SrLaAgSe2S [Cmcm], Se vacancy | r²SCAN+rVV10 with HSE06 band edges (remark: further charges may be stable) | unpaired electrons (charge +2) 0.00 | unpaired electrons (charge +1) 1 | unpaired electrons (charge 0) 0.00
BaAgAs [P6₃/mmc], Ni dopant on an Ag site | r²SCAN+rVV10 with HSE06 band edges | unpaired electrons (charge 0) 1 | unpaired electrons (charge -1) 0.00
Cu2HgSiTe3S [Cm], P on Si's site | r²SCAN+rVV10 with HSE06 band edges | unpaired electrons (charge +1) 0.00 | unpaired electrons (charge 0) 1
Ca4NiO6 [R-3c], Ca vacancy, site 6a at 0 0 0.25 | r²SCAN with HSE06 band edges (remark: further charges may be stable) | unpaired electrons (charge +2) 0.00 | unpaired electrons (charge 0) 0.00 | unpaired electrons (charge -1) 1 | unpaired electrons (charge -2) 0.00
K₄Er₃ScO₈ [R3̄m], N dopant on an O site, Wyckoff site 18h, x = 0.16, y = 0.84, z = 0.56 | r²SCAN with HSE06 band edges | unpaired electrons (charge +3) 0.00 | unpaired electrons (charge +1) 2 | unpaired electrons (charge 0) 1 | unpaired electrons (charge -1) 0.00
titania-II [Pbcn], O vacancy | r²SCAN with HSE06 band edges (remark: further charges may be stable) | unpaired electrons (charge +2) 0.00 | unpaired electrons (charge +1) 1
clinopyroxene CaZnGe₂O₆, Eu dopant on a Ca site | r²SCAN with HSE06 band edges | unpaired electrons (charge +1) 6 | unpaired electrons (charge 0) 7
ilmenite-type ZnTiO3 [R-3], Zn vacancy | r²SCAN with HSE06 band edges (remark: further charges may be stable) | unpaired electrons (charge +3) 1 | unpaired electrons (charge +2) 2 | unpaired electrons (charge -2) 0.00
ordered inverse spinel magnesium orthotitanate, Ti-on-Mg antisite, site 4a: 0 0.25 0 | r²SCAN with HSE06 band edges | unpaired electrons (charge +2) 0.00 | unpaired electrons (charge +1) 1 | unpaired electrons (charge 0) 2 | unpaired electrons (charge -1) 3
3C-silicon carbide [F4̄3m], Fe dopant on a C site | r²SCAN with HSE06 band edges | unpaired electrons (charge +3) 3 | unpaired electrons (charge +1) 1 | unpaired electrons (charge 0) 0.00
scheelite-type calcium tungsten oxide, O self-interstitial | r²SCAN with HSE06 band edges (remark: further charges may be stable) | unpaired electrons (charge +1) 1 | unpaired electrons (charge 0) 0.00 | unpaired electrons (charge -1) 1 | unpaired electrons (charge -2) 0.00
Ca₃SiO [Imma], vanadium dopant on a Ca site, Wyckoff site 8g, x = 0.25, y = 0.52, z = 0.25 | r²SCAN with HSE06 band edges | unpaired electrons (charge 0) 3
alpha-zirconium diiodide [P2₁/m], Te dopant on an I site, Wyckoff 2e, x = 0.95, y = 0.25, z = 0.65 | r²SCAN+rVV10 with HSE06 band edges | unpaired electrons (charge 0) 1 | unpaired electrons (charge -1) 0.00
Nb₂SiTe₄ [P2₁/c], I dopant on a Te site, Wyckoff 4e, x = 0.12, y = 0.73, z = 0.88 | r²SCAN+rVV10 with HSE06 band edges | unpaired electrons (charge +1) 0.00 | unpaired electrons (charge 0) 1
O3-NaRhO₂, O vacancy | r²SCAN with HSE06 band edges | unpaired electrons (charge 0) 0.00 | unpaired electrons (charge -1) 1 | unpaired electrons (charge -2) 2
Ba₄TiSb₄ [P4₂/nmc], Sb self-interstitial | r²SCAN+rVV10 with HSE06 band edges (remark: further charges may be stable) | unpaired electrons (charge +3) 0.00 | unpaired electrons (charge +2) 1 | unpaired electrons (charge +1) 0.00 | unpaired electrons (charge 0) 1 | unpaired electrons (charge -1) 0.00